DFT-LDA run on Cr4Nb4CN3 (Amm2), O dopant on a N site (site 2 of 2), 1 in every 6 substituted finished: density of states within about 0.4 eV of the Fermi level = 0.406 states/eV per atom
DFT-LDA run on TiZrSe4 (P2/m), W dopant on a Zr site, 1 in every 4 substituted finished: density of states within about 0.4 eV of the Fermi level = 0.454 states/eV per atom
vdW-DF run on PtMgLiSb (F-43m) finished: density of states within about 0.4 eV of the Fermi level = 0.144 states/eV per atom
r²SCAN run on Sc2IrPtIn4 (Amm2) finished: density of states within about 0.4 eV of the Fermi level = 0.429 states/eV per atom